When triclinic RbCdIrBrCl5 (P1) is calculated with r2SCAN meta-GGA, the average volume per atom is 30.6 A^3/atom.
When trigonal Ta3MoN2 (P3m1) is calculated with PBEsol+DMFT, the largest local d moment surviving at long times in the paramagnet is 0.138 μ_B, the largest instantaneous d-shell magnetic moment is 1.770 μ_B and the ratio of the quasiparticle effective mass to the band mass is 1.058.
We ran HSE06 hybrid DFT on trigonal nickel monoaluminide (P3m1) (remark: doubtful: it includes the strain energy of another functional's geometry) and found that its formation energy is -0.25 eV/atom. Experimentally, NiAl (Pm-3m) has a formation enthalpy of -118.5 kJ/mol, or -0.6141 eV/atom (298 K).
We ran r2SCAN meta-GGA on rhombohedral Cd2Be3S3Se2 (R3m) (remark: without LO-TO splitting) and found that its highest optical phonon frequency at Γ is 618 cm-1.
When rhombohedral In5P4As (R3m) is calculated with DFT (PBEsol) (remark: without LO-TO splitting), the highest optical phonon frequency at Γ is 327 cm-1.
When rhombohedral Lu2N (R-3m) is calculated with PET-OMat-S (machine-learned potential), the formation energy is -1.17 eV/atom.
When Mn3Pd2 (P4/mmm) is calculated with DFT (PBEsol) (remark: not the ground state; doubtful), the N(E) within ~0.2 eV of EF is 0.749 states/eV per atom, the spin polarization near the Fermi level is 1.87 %, the G_VRH is 57.76 GPa, the E_Hill is 153.3 GPa, the elastic stiffness constant C11 is 226.6 GPa and the elastic stiffness constant C12 is 63.36 GPa.
We ran r2SCAN+D3(BJ) on tetragonal AgCuCdSiSe4 (I-4) (ε_[110] = +2.4%, uniaxial) and found that its strain energy per atom is 2.362 meV atom⁻¹ and its longitudinal stress in uniaxial tension (+) or compression (−) is 1.354 GPa.
We ran DFT-LDA on tetragonal BaNiPF (P4/nmm) (-1.6% biaxial strain parallel to (001)) and found that its N(E) within ~0.2 eV of EF is 0.435 states/eV per atom.
We ran TPSS on orthorhombic MnCrB2 (Amm2) and found that its total magnetic moment per atom is 0.53 Bohr magnetons per atom.
When tetragonal BaMgGa2Al (I-4m2) is calculated with optPBE-vdW, the average volume per atom is 24.4 A^3/atom.
When orthorhombic Al2AsSb (Pmm2) is calculated with DFT-LDA, the calculated direct gap Eg,dir is 0.545 eV.
When monoclinic SnPbGe4S2Te4 (Cm) ((001)-plane biaxial strain: +3%, cell clamped out of plane) is calculated with PET-OMAD-S (machine-learned potential) (remark: without LO-TO splitting), the highest optical phonon frequency at Γ is 194 cm-1.
We ran DFT (PBEsol) on hexagonal Li3Ru (P63/mmc) and found that its total magnetic moment per atom is 0.15 Bohr magnetons per atom.
When Pd (Fm-3m) (+1.5% biaxial strain in the (111) plane) is calculated with TPSS, the ρ0λ within the basal plane is 4.696 10⁻¹⁶ Ω m², the out-of-plane (c-axis) ρλ product is 3.654 10⁻¹⁶ Ω m², the strain energy per atom is 5.835 meV atom⁻¹ and the average of the two in-plane principal stresses (tension taken as positive) is 4.070 GPa.
When tetragonal CsRbGeCl4 (I4mm) is calculated with r2SCAN meta-GGA, the lowest ω_opt(Γ) (< 0 if imaginary) is -115.8 cm-1.
When tetragonal Hg8SeTe7 (P-4m2) is calculated with r2SCAN meta-GGA, the mass density is 7.700 g/cm³, the average nearest-neighbor distance ⟨dNN⟩ is 2.799 Å, the unit-cell edge length a is 9.237 Å, the c-axis length is 6.513 Å and the average of the 4 shortest interatomic distances from the Hg site is 2.826 Å.
When orthorhombic HfPd2 (Fddd) is calculated with HSE12, the calculated energy band gap is 0.00 eV.
We ran r2SCAN meta-GGA on trigonal RbGaSbH (P3m1) and found that its electron effective mass m* is 0.08 m₀.
We ran HSE06 hybrid DFT on triclinic Ba3As2P4N8O6 (P-1) (ε_[001] = +1.2%, uniaxial) and found that its calculated direct gap Eg,dir is 5.309 eV, its strain energy per atom is 0.945 meV atom⁻¹ and its longitudinal stress in uniaxial tension (+) or compression (−) is 1.835 GPa.
We ran PET-OMat-S (machine-learned potential) on trigonal Zn6SSe5 (P3m1) and found that its G_VRH is 27.39 GPa, its E_Hill is 70.77 GPa, its elastic stiffness constant C11 is 94.79 GPa, its elastic stiffness constant C12 is 41.69 GPa, its elastic stiffness constant C13 is 31.34 GPa and its elastic stiffness constant C33 is 112.0 GPa.
We ran SevenNet-l3i5 (machine-learned potential) on rhombohedral CaYSe2 (R-3m) and found that its lowest ω_opt(Γ) (< 0 if imaginary) is 119.5 cm-1.
We ran HSE06 hybrid DFT on orthorhombic BaSrHf2O6 (Imm2) and found that its calculated direct gap Eg,dir is 5.555 eV.
When monoclinic Ga3InAsSb2P (Pm) is calculated with r2SCAN+SOC (remark: doubtful: the gap is so narrow that the bands may be inverted), the hole eff. mass (directional harmonic avg.) is 0.055 m₀.